[HSE06] L12 TiAl3 (Pm-3m), +4.5% shear, axes [110] and [001]: computed band gap = 0.00 eV [measured: unstrained TiAl3 (phase not stated): band gap = 0 eV (metallic, no gap)]
[PET-MAD-S 1.6 (machine-learned potential)] Ba2Zn4Bi3P (C222), +3% biaxial strain in the (001) plane (remark: doubtful: it relaxed to a cell whose proportions differ from the given one's by over 8%): volume = 26.5 Å³ per atom